HSE06 on r²SCAN geometries run on melt-quenched amorphous InGaZnO4 (quench rate 270 K/ps), Ga atom (bonded to 4 O; 3.99 Å from the defect) at an O vacancy (charge 0; the missing O was bonded to 2 In and 2 Zn; nearest metals Zn at 1.7 Å, In at 1.9 Å, In at 2.1 Å, Zn at 2.6 Å and Zn at 3.2 Å) (remark: such values missed their lab check; a learned potential made the glass) finished: ⁷¹Ga C_Q = 14.6 MHz
r²SCAN+rVV10 run on Hf(OMe)4 adsorbed on α-cristobalite SiO2(101) with 2.4 OSiMe3 and 2.4 OH per nm², coverage 0.61 per nm², intact (remark: not checked against measurements; one of several forms of this termination; counts from the monomer, though the vapour can be largely dimers) finished: adsorbate binding energy E_b (more negative = stronger binding) = -0.95 eV